Computed values

| Crystal | Space group | Case | Functional | Result |
|---|---|---|---|---|
| La3Ni3Sn4 intermetallic | I-43d | (4 1 1) surface plane, non-spin-polarized | r2SCAN | E_surf 0.96 J/m2 |
| Zr2VAl3 | R-3m | (10-11) surface | PBEsol | E_surf 1.97 J/m2 |
| Ag2CdZn | P4/mmm | (001) surface | r2SCAN | E_surf 1.07 J/m2 |
| In4SnTe7 (indium tin telluride) | Pmn2_1 | - | a learned potential, on slabs that it relaxed and DFT didn't | weighted surface energy ⟨γ⟩ from the Wulff construction (slabs optimised with an ML potential, not with DFT) 0.40 J/m2; area fraction of the dominant facet family in the Wulff shape (MLIP-relaxed slabs, no DFT relaxation) 19 %; flatness of the Wulff polyhedron based on surface slabs relaxed only with a machine-learned force field 1.05; Wulff shape elongation (MLIP-relaxed slabs, no DFT relaxation) 1.32; Wulff shape sphericity (MLIP-relaxed slabs, no DFT relaxation) 0.94 |
| Y3ZnN (yttrium zinc nitride) | Pm-3m | - | PBEsol | average surface energy of the equilibrium crystal shape 1.202 J/m2; Wulff area fraction of the main facet family 55 %; equilibrium crystal shape (ECS) flatness 1; elongation of the Wulff shape 1; sphericity of the equilibrium crystal shape 0.93; E_form (5 nm NP) -0.668 eV atom⁻¹ |
| TlSc4Se3 (thallium scandium selenide) | R-3m | (01-18) surface plane | r2SCAN | E_vac − EF 3.15 eV |
| C54 titanium disilicide | - | - | linear response in r2SCAN | EPC constant λ calculated with r2SCAN 0.30 |
| ordered Cd0.2Zn0.8O | Cc | neutral O vacancy | r2SCAN | net moment change per monovacancy (ΔM_vac) 0.00 Bohr magnetons |
| Mg4PdGa3 intermetallic | Pmm2 | - | r2SCAN | mean E_vac for a set of vacancies 0.56 eV |
| K3IrO4 (potassium iridium oxide) | I4/mmm | - | r2SCAN | elongation of the Wulff shape 1; equilibrium crystal shape (ECS) flatness 1.415; Wulff area fraction of the main facet family 46 %; average surface energy of the equilibrium crystal shape 0.42 J/m2; E_form (5 nm NP) -1.330 eV atom⁻¹; sphericity of the equilibrium crystal shape 0.92 |
| MgInCrSe4 (magnesium indium chromium selenide) | Imma | - | r2SCAN | D_calc 5.02 g/cm3; decomposition energy (negative if stable) 30 meV atom⁻¹; atomisation energy per atom 3.48 eV atom⁻¹ |
| ScAu2 | I4/mmm | (110) surface | r2SCAN+rVV10 | E_surf 1.46 J/m2 |
| Fe7In(PO4)8 | P1 | - | r2SCAN+U | volume per atom 15.8 Å^3/atom |
| Mg3Se2S | Cc | - | r2SCAN | modulus of rigidity 19 GPa; Young's modulus (Y) 50 GPa |
| Cu2CdSiTeS3(0 0 1) surface | Cm | - | r2SCAN | E_surf 0.31 J/m2 |
| TmAl | Cmcm | neutral Al vacancy, Al-rich | r2SCAN+rVV10 | E_f 2.08 eV |